Computed values

- orthorhombic MoPt2 (Immm), (010) facet, 9.8 Å film: PET-MAD-S 1.6 (machine-learned potential) surface formation energy 2.97 J/m²
- monoclinic W4S5Se3 (Pm): TASK calculated max. energy gap near E_F 1.024 eV, calculated ε(lowest unoccupied) − ε(highest occupied) 1.024 eV
- tetragonal Mn4Fe8Co3Ni (I4mm): MEAM (force field) (remark: doubtful: it relaxed to a cell whose proportions differ from the given one's by over 8%) B_0 173 GPa
- cubic AlIn3Sb4 (Pm-3m): GGA-PBE (remark: doubtful: it includes the strain energy of another functional's geometry) mixing energy relative to InSb and AlSb in the Fm-3m structure 26.48 meV per atom
- monoclinic Ge3Si2 (Cm): PBE+D3(BJ) calculated E_gap 0.46 eV; vs experiment: Si0.4Ge0.6 (alloy, amorphous): optical gap 1.53 eV (film, hydrogenated (about 10 at.% H), E04 gap (absorption 10^4 cm-1), photothermal deflection spectroscopy)
- Li (Im-3m), (110) surface, 7.3 Å film: GGA-PBEsol surface formation energy 0.51 J/m²
- orthorhombic Ga2AlAs3 (Imm2), (010) facet, 6.0 Å film: GGA-PBEsol valence band maximum below the vacuum level 5.24 eV
- tetragonal HfZrSi2O8 (I-4m2), neutral O vacancy (site 1 of 2), 36-atom cell, from the pure elements: GGA-PBE defect formation energy 5.64 eV